{"formula": "Sr2Pb4I11Br", "sg": "Pm, No. 6", "xc": "r2SCAN+rVV10", "bulk modulus [GPa]": 13}
{"formula": "Zr3Fe2Au", "sg": "P4/mmm, No. 123", "xc": "EAM (force field)", "bulk modulus [GPa]": 136}
{"formula": "Y3CTe", "sg": "Cmcm, No. 63", "xc": "PET-MAD-S 1.6 (machine-learned potential)", "bulk modulus [GPa]": 63}
{"formula": "Y3PdAl3Si2", "sg": "P-62m, No. 189", "xc": "PET-OMat-S (machine-learned potential)", "bulk modulus [GPa]": 93}